DFT results

Sb6O13 (Imm2) | r2SCANh | formation energy from the elements: -1.40 eV/atom [experiment: Sb6O13 (Fd-3m): formation enthalpy -2806.8 kJ/mol (298 K)]
monoclinic K2CrS2F4 (C2/m, No. 12) | r2SCAN+rVV10 | magnetic moment per atom: 0.00 μB/atom